According to LAK on r²SCAN geometries, an O atom (neighbours Ga at 1.85 Å (which has 3 O), Ga at 1.85 Å (4 O), Zn at 2.00 Å (4 O); 2.86 Å from the defect) at an O vacancy (charge +1; the missing O was bonded to 1 In, 2 Ga and 1 Zn; nearest metals Ga at 1.8 Å, Zn at 2.3 Å, Ga at 2.4 Å, In at 2.5 Å and Ga at 3.6 Å) in amorphous In-Ga-Zn oxide (In:Ga:Zn = 1:2:1) (remark: not checked against measurements; a learned potential made the glass; this form is never the stable one in HSE06) has an isotropic ¹⁷O hyperfine coupling of -49.6 MHz, a principal ¹⁷O hyperfine value (smallest in size) of -36.9 MHz, a principal ¹⁷O hyperfine value (middle in size) of -37.1 MHz and a principal ¹⁷O hyperfine value (largest in size) of -74.8 MHz.